Calculations on Ag3Au3Pt2 (Fmmm) with HSE12 yield a calculated Eg of 0.00 eV.
Calculations on BeMg3S2Te2 (Cm) with r2SCAN+D3(BJ)-ATM yield an average high-frequency dielectric constant of 4.880 and a long-wavelength index of refraction (isotropic average) of 2.209.
Calculations on Ca3MgSe4 (Pm-3m) with r²SCAN yield a heat of formation of -2.06 eV per atom.
With r²SCAN, we obtain for BrCl4IRb2Se (I4mm) an average high-frequency dielectric constant of 3.836 and a long-wavelength index of refraction (isotropic average) of 1.959.
With GGA-PBEsol, we obtain for Al2GaSb3 (P3m1) (at 8 GPa) (remark: without LO-TO splitting) a highest optical phonon frequency at Γ of 368 cm⁻¹.
Calculations on I4MgV (P2/m) with r2SCAN+D3(BJ)-ATM yield a net magnetization of 0.50 μ_B/atom.
With GGA-PBEsol, we obtain for BaLaO5Zr2 (P4/mmm) an elastic modulus C33 of 190.3 GPa, an elastic modulus C44 of 54.11 GPa, a Poisson's ratio (Voigt–Reuss–Hill average) of 0.280, an isotropic aggregate VP of 6.097 km s⁻¹, a S-wave velocity of the polycrystalline material of 3.368 km s⁻¹ and a θD^el of 452.7 K.
Calculations on Cd2Ir3Zr2 (R-3m) with PET-OMat-S (machine-learned potential) yield a V/N of 19.3 Å3/atom.
With r²SCAN, we obtain for C3NbTiW (P3m1) a theoretical density of 7.494 g/cm^3, an avg. NN distance rNN of 2.021 angstrom, an a-axis length of 3.348 angstrom, a cell parameter along the c axis of 8.230 angstrom and a mean Ti-site bond distance (CN = 4) of 2.052 angstrom.
Calculations on AlAs3Ga2InSb (Cm) with HISS yield a harmonic average of the effective mass of holes over crystal directions of 0.164 m₀ and a formation energy referenced to the Fmm2 phases of Ga2Al2As3Sb and Ga2In2As3Sb of -1.167 meV per atom.
With HSE, we obtain for CaAg2Ga (R-3m) a density of states within about 0.2 eV of the Fermi energy of 0.309 states/eV per atom, a Fermi-surface average of vF of 10.06 10⁵ m/s, a Hill shear modulus of 22.53 GPa, a VRH Young's modulus of 57.09 GPa, an elastic modulus C11 of 113.6 GPa and an elastic modulus C12 of 41.24 GPa.
With GGA-PBEsol, we obtain for GeSe4Sn (C2) a calculated direct band gap of 1.161 eV.
Calculations on MoNbTa (Imma) (on the lattice of ZrNbMo) with optB86b-vdW yield a density of states within about 0.2 eV of the Fermi energy of 0.504 states/eV per atom.
With PBEsol+SOC, we obtain for MoRu3Al2 (P4/mmm) a density of states within about 0.2 eV of the Fermi energy of 0.655 states/eV per atom.
Calculations on Li2TiTeO6 (Fm-3m) with DD-r2SCANH yield a lowest photon energy hν with α ≥ 10 μm⁻¹ of 5.216 eV, a reflectance (589 nm) of 10.70 %, a n(589 nm) of 1.972, a 589 nm extinction coefficient of 0.000, a n(193 nm) of 2.229 and a 193 nm extinction coefficient of 1.919.
With PET-OMAD-S (machine-learned potential), we obtain for CaCu4P2 (R-3m) (+0.5% biaxial strain in the (0001) plane) a lowest zone-center optical phonon frequency (negative if imaginary) of 88.78 cm⁻¹.
With GGA-PBEsol, we obtain for AgCuSe4Y2 (Cm) a harmonic average of the effective mass of holes over crystal directions of 0.360 m₀, a Hill shear modulus of 22.21 GPa, a VRH Young's modulus of 58.21 GPa, an ω_max(Γ) of the simulation cell of 215.0 cm⁻¹, a formation energy referenced to the C2/m phases of YCuSe2 and YAgSe2 of 19.61 meV per atom and a Poisson's ratio (Voigt–Reuss–Hill average) of 0.310.
With HSE, we obtain for Hf4RhZn (P4/mmm) (+3% biaxial strain in the (001) plane, other dimensions held) a calculated Eg of 0.00 eV.
With HSE, we obtain for Al5GaSn (P4/mmm) (remark: without LO-TO splitting) a highest optical phonon frequency at Γ of 267 cm⁻¹.
Calculations on C6Si4TaTi (P3m1) (+1.2% biaxial strain in the (10-10) plane) with HSE yield a calculated Eg of 0.00 eV.
Calculations on PPdY (P63/mmc) (+3% biaxial strain in the (0001) plane) with r²SCAN yield an E_strain of 25.25 meV per atom and an average of the two in-plane principal stresses (tension taken as positive) of 7.192 GPa.
Calculations on MnRbSe2 (I-4m2) with r²SCAN yield a density of states within about 0.2 eV of the Fermi energy of 0.429 states/eV per atom, a Fermi-surface average of vF of 3.297 10⁵ m/s, an electron spin polarization in an energy window around EF of 100 % and a largest local spin magnetic moment μ_spin of 4.075 Bohr magnetons.
Calculations on AlAuHf (F-43m) (+1% biaxial strain in the (001) plane) with r²SCAN yield an E_strain of 2.584 meV per atom and an average of the two in-plane principal stresses (tension taken as positive) of 2.046 GPa.
Calculations on Ag2CuPd6Zn3 (P-1) with PET-MAD-S 1.6 (machine-learned potential) yield a heat of formation of -0.27 eV per atom.
Calculations on MoO6W (R3m) (-1% uniaxial strain along [0001]) with r²SCAN yield a lowest zone-center optical phonon frequency (negative if imaginary) of -60.37 cm⁻¹.
Calculations on O4SiZn2 (I-42m) (+0.5% uniaxial strain along [001]) with HSE06+BSE yield an index of refraction at 589 nm (excitons included) of 1.822. Experimentally, unstrained O4SiZn2 (willemite) has a refractive index of 1.691 (natural mineral).
Calculations on LaLi3Sb2 (P-3m1) with DFT-LDA yield a V/N of 21.6 Å3/atom.
Calculations on BaCoFeP2 (I-4m2) with HSE yield an elastic modulus C33 of 144.1 GPa, an elastic modulus C44 of 58.13 GPa, a Poisson's ratio (Voigt–Reuss–Hill average) of 0.214, an isotropic aggregate VP of 5.759 km s⁻¹, a S-wave velocity of the polycrystalline material of 3.474 km s⁻¹ and a θD^el of 442.5 K.
Calculations on Cu2HgSnSTe3 (Cm) with PET-OMat-S (machine-learned potential) yield a lowest zone-center optical phonon frequency (negative if imaginary) of 33.90 cm⁻¹.
Calculations on KPSn (P3m1) with GGA-PBEsol yield a heat of formation of -0.36 eV per atom.
Calculations on Cu6S4Se4SnW (Imm2) (+2.4% biaxial strain in the (010) plane, other dimensions held) with r²SCAN yield a lowest zone-center optical phonon frequency (negative if imaginary) of 51.97 cm⁻¹.
With GGA-PBEsol, we obtain for Ta2WC2Si (I4mm) a bulk elastic modulus of 237 GPa.